{"compound": "hexagonal Ti5Si3", "space_group": "P6_3/mcm", "system": "vacancy-assisted Cu migration, at a Ti lattice site with a paired Ti vacancy, rich limits bounded by the pure elements or by spontaneously forming vacancies, no competing compounds included", "method": "optB86b-vdW on r²SCAN geometries", "remark": "the same calculation in r2SCAN missed its lab check; diffusion in real samples may be far faster", "E_a for diffusion, equilibrium c_v, Ti-rich [eV]": 5.07, "E_a for diffusion, equilibrium c_v, Si-rich [eV]": 3.83}
{"compound": "a Si vacancy near the interface of Si4O5N2 on Si(001)", "system": "8.9 Å into the Si from interface 2, at a site bonded to 4 Si, Fermi level at the VBM of Si, against Si", "method": "DFT-HSE06", "remark": "one site in one model; not checked against measurements", "formation energy for a defect charge of +2 [eV]": 4.20}
{"compound": "reactant complex of the gas-phase ligand exchange Ru(C2H5)Cp(CO)2 + AlCl3 → RuCpCl(CO)2 + Al(C2H5)Cl2", "system": "total electron spin 0", "method": "ωB97X-D3(BJ)", "interatomic distance R(Ru-C) for the bond cleaved during the reaction [Å]": 2.14, "Ru-C Mayer bond order (bond broken by the reaction)": 0.92, "interatomic distance R(Al-Cl) for the bond cleaved during the reaction [Å]": 2.10, "Al-Cl Mayer bond order (bond broken by the reaction)": 1.15, "Ru-Cl bond distance (bond that forms during the reaction) [Å]": 4.57, "MBO of the Ru–Cl bond that forms in the reaction": 0.00}
{"compound": "CCCC(a) → 2 C2(a) over the Al/Ni-terminated NiAl(110) facet", "method": "optB88-vdW//rev-vdW-DF2", "remark": "the same calculation in rev-vdW-DF2 missed its lab check", "forward activation barrier from the adsorbed reactant [eV]": 0.62}
{"compound": "the reaction Mo(Cp)* → Mo(cyclo[CCHCHCHCH])* + H* on Mo(321)", "method": "rev-vdW-DF2", "breaking C-H bond distance at the TS [Å]": 1.61, "magnitude of the TS imaginary frequency with the slab atoms held fixed [cm⁻¹]": 1035, "Bader charge on the adsorbate in the transition state (net) [e]": -1.32, "E_ZPE(TS) − E_ZPE(IS) [eV]": -0.15}
{"compound": "reaction Al(CH3CH(CH2)CH3)2(EtCp)* → Al(CH3CH(CH2)CH3)2* + (EtCp)* on Al/Co-terminated CoAl(110)", "method": "optB88-vdW//rev-vdW-DF2", "remark": "this method puts whole depositions too far uphill; the program warned about an electronic state", "energy of reaction with all species adsorbed separately [eV]": -0.31}
{"compound": "gaseous Ti(NH2)3", "system": "name: triamidotitanium", "method": "ωB97M-V without VV10//ωB97X-D3(BJ)", "remark": "not checked against measurements", "mean static electronic polarisability [Å³]": 10.2}
{"compound": "wurtzite AlN with 12.5% Sr and 12.5% Ti on the cation sublattice", "system": "cell and ions relaxed to zero stress, single Al36Sr6Ti6N48 SQS cell", "method": "DFT (LDA)", "clamped static relative permittivity perpendicular to the c axis": 10.81, "static k value along c at fixed strain": 12.56}
{"compound": "the reaction CH2CH* + O* → CH2C* + OH* on Ir(111)", "method": "harmonic transition-state theory on r²SCAN+rVV10//rev-vdW-DF2", "remark": "the same calculation in rev-vdW-DF2 missed its lab check on barriers", "base-10 logarithm of the per-site forward rate constant in s⁻¹ at 200 °C and unit coverages": 1.4, "base-10 logarithm of the per-site forward rate constant in s⁻¹ at 300 °C and unit coverages": 3.5, "base-10 logarithm of the per-site forward rate constant in s⁻¹ at 400 °C and unit coverages": 5.0, "log10(k_rev/s⁻¹) at 300 °C, per site at unit coverages": 0.6}
{"compound": "gas-phase reaction Bi(SiMe3)Cl2 → BiCl2 + SiMe3", "method": "ωB97M-V//PBE0-D3(BJ)", "remark": "not checked against measurements", "BDE_298 [kJ mol⁻¹]": 229.5, "reaction free energy at 298 K and 1 bar [kJ mol⁻¹]": 177, "reaction free energy at 500 K and 1 bar [kJ mol⁻¹]": 140, "reaction free energy at 700 K and 1 bar [kJ mol⁻¹]": 103}
{"compound": "wurtzite AlN with 12.5% Mg and 12.5% Sn on the cation sublattice", "system": "fully relaxed, single Al36Mg6Sn6N48 SQS, single domain", "method": "DFT-r2SCAN", "remark": "not checked against measurements", "e33 [C m⁻²]": 1.57, "e31 [C m⁻²]": -0.62, "e15 [C m⁻²]": -0.34, "effective e31 of a clamped film [C m⁻²]": -1.12}
{"compound": "cubic diamond (C)", "system": "O_{C}-Ge_{C} pair, lowest-energy structure taken separately for each charge", "method": "DFT-HSE06", "algebraically smallest eigenvalue of P_ij, the elastic dipole tensor, in the 0 charge state (positive if the crystal expands) [eV]": 10.5, "middle principal value of the elastic dipole tensor P_ij at q = 0 (positive = expands the crystal) [eV]": 33.1, "P_1 in the 0 charge state (elastic dipole principal values ordered P_1 ≥ P_2 ≥ P_3, positive for dilatation of the crystal) [eV]": 64.5}
{"compound": "an NbOI2-type monolayer of NbOBr2", "system": "at -2% strain along the halogen-bridged axis with the other axis held, uniform polarization reversal at fixed lattice", "method": "HSE06 on r²SCAN+rVV10 geometries", "remark": "not checked against measurements; not at this method's own saddle", "switching barrier [meV per 8-atom cell]": 37.16}
{"compound": "tetragonal (P42/nmc) HfO2 with Sn on 6.25% of the cation sites", "system": "stress-free, one quasi-random Hf30Sn2O64 cell", "method": "DFT-PBEsol", "remark": "the same calculation in r2SCAN+rVV10 missed its lab check", "ΔE vs. Pca2_1 [meV per formula unit]": 67.6}
{"compound": "tetragonal (P42/nmc) ZrO2 with Zn on 3.12% of the cation sites and compensating vacancies on 1.56% of the O sites", "system": "clamped to the polar phase's (001) plane at -2% biaxial strain, in its own lowest orientation, one quasi-random Zr31ZnO63 cell", "method": "DFT-r2SCAN", "remark": "the same calculation in r2SCAN+rVV10 missed its lab check", "one third of the trace of the static dielectric tensor at fixed strain": 51.2, "out-of-plane static dielectric constant at fixed strain, with the fourfold axis along the film normal": 18.6, "smallest eigenvalue of the static ε_r tensor at zero strain change": 18.6, "intermediate principal static dielectric constant at constant strain": 58.8, "highest principal component of the static clamped-strain permittivity": 76.3}
{"compound": "sapphire (Al2O3)", "system": "B_{O}", "method": "DFT-HSE06", "remark": "a charge may not be stable; the host's gap may be too narrow", "(+/0) level relative to the valence band maximum [eV]": 4.79, "(+/0) level's depth below the conduction band minimum [eV]": 3.32, "(0/-) level relative to the valence band maximum [eV]": 4.90, "(0/-) level's depth below the conduction band minimum [eV]": 3.21}
{"compound": "aqueous conversion of [Ru(CH3N5)2(OH)2(H2O)2]⁺ (octahedral, doublet, ligand bound by 2 ring N, protonated at ring N ×2) to [Ru(CH2N5)(CH3N5)(OH)(H2O)3]⁺ (octahedral, doublet, ligand bound by 2 ring N, protonated at ring N)", "system": "balanced by liquid water; ligand, in any protonation state: 5-aminotetrazolate", "method": "LC-ωPBE-D3(BJ)/SMD//B3LYP-D4 with no outer waters", "remark": "not checked against measurements", "standard Gibbs energy difference (products − reactants) at 25 °C [kJ mol⁻¹]": 20.9}
{"compound": "the reaction CCCCC* → CCCC* + C* on Ni-terminated δ-Ni2Si(100) (axes b < a < c)", "method": "rev-vdW-DF2", "breaking C–C bond length in the transition state [Å]": 2.00, "magnitude of the TS imaginary frequency with the slab atoms held fixed [cm⁻¹]": 369, "Bader charge on the adsorbate in the transition state (net) [e]": -2.12, "E_ZPE(TS) − E_ZPE(IS) [eV]": -0.06}
{"compound": "gaseous Mo(MeCp)(NO)", "system": "name: (methylcyclopentadienyl)(nitrosyl)molybdenum", "method": "r²SCAN-D4//ωB97X-D3(BJ)", "remark": "not checked against measurements; a ground state's spin is unsure", "IP_vert [eV]": 6.45, "adiabatic ionization potential [eV]": 6.24, "vertical first electron affinity [eV]": 1.08, "adiabatic electron affinity [eV]": 1.28}
{"compound": "CCO* dissociation into CO* and C* on Ni(111)", "method": "RPBE//rev-vdW-DF2", "forward activation barrier from the adsorbed reactant [eV]": 1.12}
{"compound": "2H-MoS2", "space_group": "P63/mmc", "system": "H on S's site", "method": "r²SCAN+rVV10", "Bader charge of the H atom in charge state +1 [e]": -0.42, "Bader charge of the H atom in charge state 0 [e]": -0.41, "Bader charge of the H atom in charge state -1 [e]": -0.40}
{"compound": "HCHO* -> HCO* + H* on IrSi(011) with Si termination, in the b < a < c setting", "method": "RPBE//rev-vdW-DF2", "remark": "not checked against measurements", "energy of reaction with all species adsorbed separately [eV]": 0.15}
{"compound": "amorphous Si3N4 with surface densities of 4.3 NH2 and 4.3 NH per nm²", "system": "butyl(dimethylamino)dimethylsilane adsorbed, lateral cell area 2.33 nm², under 10 Pa of gas", "method": "transition-state theory on ωB97M-V//r²SCAN+rVV10", "remark": "not checked against measurements; one patch of a glass that a learned potential made; the slab has a lower form", "log10(equilibrium coverage) of the molecularly adsorbed species at 250 °C, as a fraction of sites and with reactions neglected": -6.7}
{"compound": "bare W(110)", "system": "MoCl5 adsorbed on a full inhibitor layer of diethyl disulfide (bound by Et2S2 → 2 C2H5S*; 2.7 per nm²), 1.48 nm² cell", "method": "r²SCAN+rVV10", "remark": "not checked against measurements; the inhibitors move aside, over an unknown barrier", "non-dissociative adsorption energy (negative if bound) [eV]": -3.95}